| Crystal | Space group | Functional | Mean distance from the Se site to its 4 nearest neighbours [Å] |
|---|---|---|---|
| MgCdHg₂Se₄ | Pm, No. 6 | HSE06 hybrid DFT | 2.648 |